First-principles data

Mg3HgTe4 [P-43m] by r²SCAN+D4 → formation energy referenced to the F-43m phases of HgTe and MgTe 9.014 meV atom⁻¹